Calculated properties

Within r2SCAN+rVV10, orthorhombic Sr2Sn(001) on cubic Si(111), coincidence cell 3 is found to have a shortest interfacial contact distance of 2.73 Å.
Within r2SCAN+rVV10, monolayer WSSe (S side down) on As(0001) is found to have a work of separation without relaxation of 0.268 J/m2, an interlayer distance of 3.37 Å, a contact work function of 4.35 eV and a vacuum level (VL) shift due to the added sheet of -0.665 eV.
Within r2SCAN+rVV10, hexagonal Mo2GaC(0001) on hexagonal WS2(0001) is found to have a shortest interfacial contact distance of 2.42 Å and an interface dipole barrier of 0.323 eV.
Within r2SCAN, Cr/CdTe(110) is found to have an interface energy of 2.14 J/m2.
tetragonal K2PdCl4(100) on monoclinic As2Te3(001) was studied in r2SCAN+rVV10, where its ideal work of separation (W_sep) equals 0.224 J/m2, its shortest interfacial contact distance equals 3.29 Å and its interface dipole barrier equals -0.889 eV.
Within HSE06 + spin-orbit coupling, the Ge/GaP0.625Sb0.375 interface, pseudomorphic on GaAs(110) is found to have a barrier height for holes going from Ge to GaP0.625Sb0.375 of 0.316 eV and a computed energy gap of Ge of 0.711 eV.
Within r2SCAN+rVV10, cubic Rh(100) on tetragonal SrMoO4(001) is found to have a shortest interfacial contact distance of 2.03 Å and an interface dipole barrier of 0.899 eV.
tetragonal In(101) on cubic LuPd(110) was studied in r2SCAN+rVV10, where its ideal work of separation (W_sep) equals 1.82 J/m2, its shortest interfacial contact distance equals 2.69 Å and its Φ(In) − Φ(LuPd) equals 0.401 eV.
cubic ThRh3(110) on cubic CsBr(110) was studied in r2SCAN+rVV10, where its shortest interfacial contact distance equals 2.63 Å and its interface dipole barrier equals 2.34 eV.
a trigonal CaMg2Sb2(0001)/hexagonal MoTe2(0001) junction was studied in r2SCAN+rVV10 with HSE06 band edges, where its barrier height for holes going from CaMg2Sb2 to MoTe2 equals 1.06 eV and its barrier height for electrons going from MoTe2 to CaMg2Sb2 equals 1.02 eV.
amorphous TaYO4 on a GaN substrate was studied in r2SCAN (remark: a learned potential made the glass), where its density of the insulating layer equals 6.55 g/cm3 and its ε_inf (insulator) equals 3.91.
Within r2SCAN+rVV10, cubic Ta(110) on cubic BaSnO3(110) (remark: this method failed a lab check: work of separation) is found to have an ideal work of separation (W_sep) of 3.52 J/m2.
Pnma GeSe(001) on F-43m CuI(110) was studied in r2SCAN+rVV10, where its ideal work of separation (W_sep) equals 0.255 J/m2, its shortest interfacial contact distance equals 2.34 Å and its interface dipole barrier equals -0.0800 eV.
Within r2SCAN+rVV10 with HSE06 band edges, a cubic RbF(100)/cubic Si(100) junction, coincidence cell 2 is found to have a barrier height for holes going from RbF to Si of -4.37 eV and a barrier height for electrons going from Si to RbF of 2.25 eV.
a BiITe/MoSe2 van der Waals heterostructure was studied in r2SCAN+rVV10, where its interlayer binding energy equals 14.0 meV/Å², its interlayer distance equals 3.61 Å and its interfacial dipole step ΔV equals -0.0224 eV.
Within r2SCAN+rVV10 with HSE06 band edges, a tetragonal AgInSe2(110)/cubic ZnTe(110) junction is found to have a barrier height for holes going from AgInSe2 to ZnTe of -0.361 eV and a barrier height for electrons going from ZnTe to AgInSe2 of -1.51 eV.